Simulation summary

[HSE] 4H-SiC (P63mc), C_Si-H_i associate, 4H polytype, charge 0, spin 1/2, on the hexagonal site of Si, about Cs symmetry, nucleus: C with 3 C at 1.57 Å and 1 H at 1.65 Å, part of the defect and with the most spin: isotropic ¹³C hyperfine coupling a = 103 MHz, axial ¹³C hyperfine coupling b (A∥ = a + 2b) = 61.4 MHz, net spin on the atom (in its Voronoi cell) = 0.524 electrons, net s spin on the atom (in its PAW sphere) = 0.026 electrons, net p spin on the atom (in its PAW sphere) = 0.334 electrons